With vdW-DF3-opt1, we obtain for the (100) surface of yttrium scandium indium nitride (YScIn2N4) (I-4m2) (d_slab = 9.4 Å) an E_vac − E_CBM of 3.3 eV. Calculations on InGaAl2B2As6 (Pm) with PET-OMat-S (machine-learned potential) yield a B0 of 72 GPa.